Computed values

1. Ca1 Pt2 Ti1 Zn1 in I-4m2, tetragonal: DFT (r2SCAN) absorptive part ε_2 of the interband dielectric function averaged from 800 to 2500 nm 27
2. P3 Sb1 Se2 Y6 in C2/m, monoclinic: DFT (r2SCAN) absorptive part ε_2 of the interband dielectric function averaged from 800 to 2500 nm 2.1
3. Hf1 Ir2 Rh1 in P4/mmm, tetragonal: DFT (r2SCAN) absorptive part ε_2 of the interband dielectric function averaged from 800 to 2500 nm 36
4. LaPd6Al12 in R-3m: DFT (r2SCAN) absorptive part ε_2 of the interband dielectric function averaged from 800 to 2500 nm 42